Computed values

At the DFT-PBEsol level, a neutral Pd-on-Ag antisite in PdAg2F6 (palladium silver fluoride) (P-31m, trigonal) (27-atom supercell) shows a net spin magnetization integrated over the cell of 1 μB and a maximum atom-resolved spin moment of 0.866 μB.
According to r2SCAN+SOC, the (110) surface of Ca3Pd2Au (P4/mmm) (9.9 Å film) (remark: doubtful) has an electronic DOS in a window of about ±0.2 eV centered on the Fermi energy of 0.316 states/eV per atom.
According to DFT-HSE06, a neutral Mn monovacancy in intermetallic MnAgAl2 (P4/mmm, tetragonal) (32-atom supercell, elemental reference states) (remark: doubtful: it includes the strain energy of another functional's geometry) has an E_f of 1.05 eV.
According to PBEsol+D3(BJ), a Sb atom occupying a Zn lattice site (site 1 of 4) in Cd2Zn4SeTe5 (P1, triclinic) (substitution level 1/8) (remark: doubtful: it includes the strain energy of another functional's geometry) has an energy of substitution of 2.10 eV.
At the DFT-r2SCAN level, a (001) slab of In2GaAlSe6 (indium gallium aluminum selenide) (C2/c, monoclinic) (film 10.5 angstroms in thickness) shows an ionisation energy of 6.16 eV.
According to PET-OMAD-S (machine-learned potential), a neutral As-on-P antisite (site 2 of 2) in Ga4NP2As (Pm, monoclinic) (32-atom supercell, elemental reference states) has an E_f of 0.29 eV.
At the DFT-PBEsol level, Ru4Al3Ge3 (ruthenium aluminum germanide) (Cmmm, orthorhombic) shows an electronic DOS in a window of about ±0.4 eV centered on the Fermi energy of 0.548 states/eV per atom and an energy of mixing ΔE_mix (reference states: Ru2Al3 and Ru2Ge3, both in space group I4/mmm) of -40.64 meV per atom.
At the DFT-r2SCAN level, a (0001) slab of D024 ZrPd3 (P6_3/mmc, hexagonal) (film 20.7 angstroms in thickness) shows a WF of 4.58 eV.
At the DFT-PBEsol level, a neutral Ga-on-In antisite (site 1 of 2) in In2Ga4BP7 (Cm, monoclinic) (28-atom supercell, elemental reference states) (remark: doubtful: it relaxed to a cell whose proportions differ from the given one's by over 8%) shows an E_f of -0.51 eV.
According to PET-MAD-S 1.6 (machine-learned potential), a (110) slab of TlInF3 (thallium indium fluoride) (C2/m, monoclinic) (film 8.4 angstroms in thickness) has a specific surface energy of 0.25 J m⁻².
At the DFT (LDA) level, a (11-20) slab of intermetallic Co3AgCu3 (R3m, rhombohedral) (film 6.4 angstroms in thickness) (remark: doubtful) shows a degree of spin polarisation around EF of -59.04 %.
According to r2SCAN+rVV10, a (100) slab of orthorhombic calcium stannate (film 11.4 angstroms in thickness) has a specific surface energy of 1.70 J m⁻².
At the DFT-HSE06 level, an O atom occupying a F lattice site (site 1 of 3) in CaTiF5 (calcium titanium fluoride) (C2/c, monoclinic) (substitution level 1/20) shows a calculated largest gap near EF of 3.632 eV, a calculated E_LUMO − E_HOMO of 1.696 eV, a net spin magnetization integrated over the cell of 3 μB and a maximum atom-resolved spin moment of 0.763 μB.
At the MS0 level, a (100) thin film of CuAsSe2 (approximately 8 Å thick, indexed in the ordered unit cell, with P on the outermost As sites) shows an ionisation energy of 5.19 eV.
At the DFT-PBEsol level, Zr3ON (R3c) shows an E_f of -1.95 eV/atom.
According to DFT-r2SCAN, MgTaN2 (magnesium tantalum nitride) (I4_1/amd, tetragonal) has an electronic DOS in a window of about ±0.2 eV centered on the Fermi energy of 0.203 states/eV per atom.